Calculated properties

Q: What does DFT-HSE06 give for Ga2Al4O9 [P-3c1, trigonal]?
A: The calculated VBM–CBM gap is 6.57 eV.

Q: What does DFT-HSE06 give for MgP4 [P2_1/c, monoclinic]?
A: The calculated VBM–CBM gap is 1.20 eV.

Q: What does r²SCAN+rVV10 give for Sr3SnGeN2 [P2_1/m, monoclinic]?
A: The calculated VBM–CBM gap is 0.00 eV.

Q: What does r²SCAN+rVV10 give for Cs2BiInBr6 [I4/m, tetragonal]?
A: The calculated VBM–CBM gap is 0.88 eV.